Simulation summary

Q: What does DD-PBE0 give for hexagonal C1 Rb1 [P-62m, No. 189]?
A: The theoretical smallest direct gap is 6.479 eV.

Q: What does PBEsol give for orthorhombic Al4 Cu1 Rh3 [Pmmm, No. 47]?
A: The formation energy is -0.9 eV/atom.

Task: estimate the PBEsol result for orthorhombic B3 N2 P1 [C222, No. 21] (P = 3 GPa).
Answer: mean atomic volume 8 Å3/atom

Q: What does PBEsol give for monoclinic Al1 N6 Sc5 [P2/m, No. 10]?
A: The mean atomic volume is 11 Å3/atom.

Task: estimate the revTPSS result for Zr3PbO8 [C222] (remark: doubtful: it includes the strain energy of another functional's geometry).
Answer: mixing enthalpy with respect to I41/amd PbO2 and I41/amd ZrO2 17.89 meV atom⁻¹

Task: estimate the optPBE-vdW result for orthorhombic Cu1 Mo4 Ru1 W2 [Pmmm, No. 47].
Answer: mean atomic volume 15 Å3/atom

Q: What does r2SCAN give for orthorhombic ordered BaSe0.25Te0.75 [Pmmm, No. 47] (P = 6 GPa)?
A: The maximum first-shell bond length around barium is 3.412 angstrom and the dilatation ΔV/V is -12.85 %.

Q: What does PBEsol give for tetragonal Al2 As1 Ga1 P2 [I-4m2, No. 119]?
A: The mean atomic volume is 21 Å3/atom.

Task: estimate the r2SCAN result for orthorhombic Al2 Ga1 N3 [Imm2, No. 44] (P = 3 GPa).
Answer: lowest zone-centre optic mode frequency (negative when imaginary) 224.0 1/cm, κl,avg (300 K) 124.6 W m-1 K-1 and average κL at 300 K (isotopically pure) 131.2 W m-1 K-1

Q: What does MACE-MPA-0 (machine-learned potential) give for Ni5AuSn2 [Amm2]?
A: The mean atomic volume is 14 Å3/atom.

Q: What does r2SCAN give for M'-LuTaO4 [P2/c]?
A: The incompressibility is 149 GPa.

Q: What does PBE0 give for YBr2Cl [P1]?
A: The theoretical smallest direct gap is 6.110 eV.